First-principles data

## InSiTe3 (space group P-31m)
r²SCAN+rVV10 results
theoretical VBM–CBM gap: 0.65 eV

## HfCu3Se2S2 (space group Cmm2)
HSE06 results
remark: doubtful: it relaxed to a cell whose proportions differ from the given one's by over 8%
theoretical VBM–CBM gap: 0.00 eV

## Ca2AuN (space group R-3m)
r2SCAN results
theoretical VBM–CBM gap: 0.94 eV

## SrPbFeBiO6 (space group F-43m)
PBEsol+DMFT results
remark: not the ground state; doubtful: the result may owe much to the strain of another method's geometry
theoretical VBM–CBM gap: 0.00 eV

## Pb6CdSTe6 (space group R3m)
r²SCAN-L results
theoretical VBM–CBM gap: 0.84 eV

## TiSiC2 (space group R3m), at a pressure of 6 GPa
PBEsol results
theoretical VBM–CBM gap: 1.22 eV

## Y2Ni2Ga (space group Immm), -1.5% biaxial strain in the (001) plane
r²SCAN+rVV10 results
theoretical VBM–CBM gap: 0.00 eV

## Ba2AlNbO6 (space group Fm-3m)
HSE06 results
theoretical VBM–CBM gap: 4.46 eV